Simulation summary

Task: estimate the WC result for calcium dihydride (CaH2) [P4_2/mnm] (remark: doubtful: it includes the strain energy of another functional's geometry).
Answer: energy relative to the Pnma phase 156.9 meV per atom